DFT results

BiPb2NaO6 [R3] was studied in DFT-r2SCAN, where its computed bandgap energy equals 1.1 eV.

CaLiSb [F-43m] was studied in DD-RSH-CAM with spin-orbit coupling, where its computed bandgap energy equals 2.3 eV.

Within DFT-r2SCAN, Ga2Nb3 [P4/mbm] is found to have a computed bandgap energy of 0.0 eV.

TiGeO4 [I-4] was studied in G0W0 with spin-orbit coupling, where its computed bandgap energy equals 7.3 eV.

PbCaSb2Br4 [P3m1] was studied in r²SCAN+rVV10, where its computed bandgap energy equals 1.1 eV.

SnCa2Sr3S6 [P1] was studied in DFT-HSE06, where its computed bandgap energy equals 2.4 eV.

Within DFT-r2SCAN, ferroelectric RbH2AsO4 is found to have a computed bandgap energy of 4.8 eV.

Within DFT-HSE06, ScF3 [Pm-3m] is found to have a computed bandgap energy of 8.8 eV.

Within DFT-HSE06, Pb2CaGeS4 [R-3m] is found to have a computed bandgap energy of 1.2 eV.

Within DFT-HSE06, NbCsB2O6 [Pmn21] is found to have a computed bandgap energy of 4.7 eV.

SnRb2Cl4 [C2/m] was studied in DFT-HSE06, where its computed bandgap energy equals 3.4 eV.

AuAgO3 [Cc] was studied in DFT-HSE06, where its computed bandgap energy equals 1.9 eV.

Within DFT-HSE06, ordered LiI0.5Br0.5 [I-42d] is found to have a computed bandgap energy of 5.5 eV.

copper iron diselenide [I-42d] was studied in DFT-HSE06, where its computed bandgap energy equals 1.5 eV.

Th5Pb2O12 [I4/mmm] was studied in G0W0 with spin-orbit coupling, where its computed bandgap energy equals 3.7 eV.

InZn2N2F [I-4m2] was studied in DFT-HSE06, where its computed bandgap energy equals 1.6 eV.